{"compound": "cubic platinum dialuminide (PtAl2)", "space_group": "Fm-3m, No. 225", "system": "aluminum-site beryllium (BeAl), rich limits from the elemental reference phases or the onset of spontaneous vacancy formation, neglecting secondary compound phases", "method": "RPBE on r²SCAN geometries", "remark": "not checked against measurements", "solution energy (Pt-rich, Be from bulk Be) [eV]": -0.16, "solution energy (Al-rich, Be from bulk Be) [eV]": 1.16}
{"compound": "4H-silicon carbide", "system": "vacancy–magnesium complex (VSi–MgSi), on a hexagonal Si lattice site and a quasi-cubic Si lattice site, respectively, total spin moment 2 μB in the -2 charge state and 3 μB in the -3 charge state", "method": "hybrid DFT (HSE06)", "remark": "the same atoms are lower as another defect; the spin is unsure; may be a broken-symmetry spin state; the pair isn't bound at some charges", "mass-weighted displacement ΔQ between the charge states (-2/-3) [amu^½ Å]": 0.67, "largest displacement of an atom between the charge states (-2/-3) [Å]": 0.06}
{"compound": "gaseous LaCl2(NHtBu)", "system": "name: (tert-butylamido)dichlorolanthanum", "method": "binary-encounter-Bethe (BEB) theory on Hartree-Fock orbitals with an ωB97M-V threshold", "remark": "not checked against measurements", "electron-impact ionization rate coefficient (Maxwellian electrons, kT = 2 eV) [m³/s]": 5.9e-16, "electron-impact ionization rate coefficient (Maxwellian electrons, kT = 3 eV) [m³/s]": 4.8e-15, "electron-impact ionization rate coefficient (Maxwellian electrons, kT = 5 eV) [m³/s]": 3.2e-14, "electron-impact ionization rate coefficient (Maxwellian electrons, kT = 10 eV) [m³/s]": 1.7e-13}
{"compound": "CH2CO on Al/Ru-terminated RuAl(110)", "method": "rev-vdW-DF2", "remark": "some starts fell apart, so it may be short-lived", "C-O bond length within the adsorbate [Å]": 1.36}
{"compound": "HBr(ads) → Br(ads) + H(ads) on NbSi2(10-12) (Si termination) with 6.5 Br nm⁻² preadsorbed", "system": "lateral cell area: 1.53 nm²", "method": "rev-vdW-DF2", "remark": "not checked against measurements; the surface itself rearranges", "reaction energy (each species adsorbed separately) [eV]": -0.67}
{"compound": "RhCl3 adsorbed on Si-terminated MnP-type RhSi(011) (axes b < a < c) precovered with 7.6 Cl per nm²", "system": "lateral cell area: 1.58 nm²", "method": "RPBE//rev-vdW-DF2", "remark": "the same calculation in rev-vdW-DF2 missed its lab check on clean surfaces; the layer rearranges into a higher form than its reference, and a lower one may exist; an adsorbed state may be short-lived; it may split as it lands", "change in adsorption energy from the clean surface (positive if weaker) [eV]": 3.61}
{"compound": "amorphous indium-zinc oxide (2:1 In:Zn)", "system": "O atom (neighbours In at 2.08 Å (which has 6 O), In at 2.12 Å (5 O), In at 2.14 Å (5 O)), undefected host, quenched structure no. 4, broadening width 1 eV, energies corrected to reproduce the experimental peak in ZnO", "method": "LAK with a full core hole on r²SCAN geometries", "remark": "not checked against measurements; a learned potential made the glass", "peak cross-section of the O K-edge absorption (1st of 2 peaks) [Mb]": 1.03, "peak cross-section of the O K-edge absorption (2nd of 2 peaks) [Mb]": 0.65}
{"compound": "non-crystalline Nb2O5", "system": "one N2 molecule, deepest energy well in a single cell, centered 2.73 Å from the closest atom of the undisturbed matrix, with a closest contact of 2.66 Å between N and O", "method": "r²SCAN+rVV10", "remark": "not checked against measurements; a learned potential made the glass", "solution energy (from the free gas, negative if bound) [eV]": 0.05, "zero-point correction to the solution energy [eV]": 0.05}